At the ωB97M-V//ωB97X-D3(BJ) level, the gas-phase oxidative addition Ir(acac) + NH3 → IrH(acac)(NH2) (acac: acetylacetonate) shows a κ_Eckart (highest TS, 100 °C) of 1, a κ_Eckart (highest TS, 200 °C) of 1, a κ_Eckart (highest TS, 300 °C) of 1 and a κ_Eckart (highest TS, 400 °C) of 1. At the HSE06 on r2SCAN+rVV10 geometries level, a freestanding (101)-oriented tetragonal Hf0.5Zr0.5O2 (P42/nmc) thin film with a thickness of 3 cation layers (indexed on a 3.6 × 3.6 × 5.2 Å cell, Hf and Zr in alternate planes, bare) (remark: not checked against measurements; it may have no barrier to the lower form; only metastable) shows a surface energy (mean of both faces) of 1.2 J m⁻², an energy above the bulk monoclinic (P21/c) polymorph of 672.4 meV per cation and an abs. face-to-face vacuum-level offset of 0.03 eV. According to binary-encounter-Bethe (BEB) theory on Hartree-Fock orbitals with an ωB97M-V threshold, gaseous nBuSH (name: 1-butanethiol) (remark: not checked against measurements) has an incident electron energy at maximum ionization cross section of 72 eV. At the BEEF-vdW + harmonic transition-state theory on rescaled rev-vdW-DF2 geometries and vibrations level, Si diffusion into the Al-terminated Al3Ta(110) surface (1.4 Si atoms/nm², from its most stable site on the surface to that 2.15 to 5 Å deep) (remark: not checked against measurements; metastable, as a structure with a displaced host atom lies lower; a lower minimum on the outer side makes the barrier from there higher; the saddle leads to a state with a displaced host atom) shows a lg(k/s⁻¹) at 200 °C of -20.3, a lg(k/s⁻¹) at 300 °C of -14.7 and a lg(k/s⁻¹) at 400 °C of -10.7. According to r2SCAN+SOC, Ni2In3 [P-3m1] (remark: not checked against measurements) has a total EPC strength λ of 0.160, an electron–phonon transport coupling parameter λtr for current along a of 0.175, a transport EPC constant λtr (c axis) of 0.158 and an ω_log of 14.5 meV. At the LAK on r2SCAN geometries level, an O atom (bonded to 3 In and 1 Ga; 3.05 Å from the defect) at an O vacancy (charge 0; the missing O was bonded to 1 In, 1 Ga and 2 Zn; nearest metals Zn at 1.7 Å, Ga at 1.8 Å, Zn at 2.3 Å, In at 2.4 Å and Zn at 2.9 Å) in amorphous InGaZnO4 (cooled at 3 K/ps) (remark: such values missed their lab check; a learned potential made the glass) shows a ¹⁷O quadrupole coupling C_Q (eQV_zz/h) of -1.78 MHz. At the a collision-limit estimate on CCSD(T)//PBE0-D3(BJ) level, the gas-phase reaction CuCp(CNMe) → CuCp + CNMe (CNMe: methyl isocyanide) (remark: not checked against measurements) shows a log10 of the upper-bound first-order rate constant (s⁻¹) in the high-pressure limit at 200 °C of -8.4, a log10 of the upper-bound first-order rate constant (s⁻¹) in the high-pressure limit at 300 °C of -3.9 and a log10 of the upper-bound first-order rate constant (s⁻¹) in the high-pressure limit at 400 °C of -0.8. At the r2SCAN-D4//ωB97X-D3(BJ) level, gaseous OsOCl (name: chlorooxoosmium) shows an electronic spin-state splitting E_quartet − E_doublet of 0.30 eV. According to PBEsol ΔSCF on r2SCAN geometries, the hydrogen interstitial complexed with a vacancy on the oxygen sublattice in α-Al2O3 [R-3c] (charge +1, atom: O with 4 Al at 1.87 to 1.96 Å, 2.5 Å from the defect) (remark: such values missed their lab check; the H fills the vacancy) has an EB(O 1s) − EB(O 1s, perfect crystal) of 0.57 eV. According to r2SCAN+rVV10//PBE0-D3(BJ), the gas-phase reaction Al(N(CH3)2)F2 → AlHF2 + CH3NCH2 (remark: not checked against measurements) has an enthalpy change for the reaction at 298 K of 184.4 kJ mol⁻¹. According to HISS, the F dopant at the O site of amorphous In-Ga-O with cation ratio In:Ga = 3:1 (mean over sites) (remark: a learned potential made the glass; not checked against measurements) has a V_O filling energy per ½F2 (charge +2 vacant, +1 occupied, εF at the CBM, negative if energy is released) of -4.73 eV. According to LAK with a full core hole on r2SCAN geometries, an O atom (neighbours Ga at 1.87 Å (which has 4 O), Zn at 2.01 Å (4 O), Ga at 2.15 Å (5 O), In at 2.22 Å (5 O)) in amorphous mixed oxide of indium, gallium and zinc in the atomic proportions 1:1:2 (defect-free, quenched sample 3, 1 eV broadening, energy scale calibrated to ZnO's measured peak) (remark: not checked against measurements; a learned potential made the glass) has an O K-edge absorption cross section at the 1st of 3 peaks of 1.00 Mb, an O K-edge XANES peak height (absolute cross section, 2nd of 3 peaks) of 0.98 Mb and an O K-edge NEXAFS cross section at the 3rd of 3 maxima of 0.96 Mb.